DFT results

[PBEsol on r2SCAN+rVV10 geometries] m-ZrO2 (001) slab in vacuum (P21/c, 6 cation layers), 2×1 cell, bare, doped with 1 N for O and 1 F for O per 54 Å² cell, dopants in the second cation layer (remark: not checked against measurements): ΔE_sol for host + HF + NH3 → N-doped host + H2O = 1.634 eV per N, dopant-induced shift in the vacuum-level step ΔE_vac (dopant side minus far side) = -0.01 eV
[optB88-vdW on rev-vdW-DF2 geometries] bare WC(0001), ending in W, ordered monolayer of the phosphonic acid C18H39O3P (R-PO(OH)2 → RPO3H* + ½ H2, R = octadecyl), areal density 4.55 nm⁻², 1-molecule supercell (remark: not checked against measurements; noisy by about 0.05 eV): work function of the bare surface = 5.07 eV